First-principles data

With vdW-DF-cx, we obtain for Ag1 Ca1 Sb1 [F-43m] a formation energy per atom of -0.64 eV atom⁻¹.
With PET-OMat-S (machine-learned potential), we obtain for Ga1 Ir3 Y2 [R-3m] (remark: without LO-TO splitting) a highest-frequency Γ mode without LO–TO splitting of 267 cm⁻¹.
With DFT-PBEsol, we obtain for Fe1 Pt2 Ti1 [Fmmm] a mean atomic volume of 14.0 Å3/atom.
Calculations on CdZn4Se2Te3 [R3m] (+1% uniaxial strain along [1-100]) with hybrid DFT (HSE06) yield a theoretical VBM–CBM gap of 1.09 eV.